compound	symmetry	theory	size of the spin moment per neptunium atom with spin-orbit interaction included [Bohr magnetons]
SrCa$_{2}$NpN$_{4}$	Imma, orthorhombic	r2SCAN	0.96